First-principles data

| formula | space group | system | functional | ΔH_f [eV per atom] |
|---|---|---|---|---|
| ScHfCuZn | #129 | - | DFT-r2SCAN | -0.23 |
| BaAgSn | #194 | no spin | DFT-r2SCAN | -0.53 |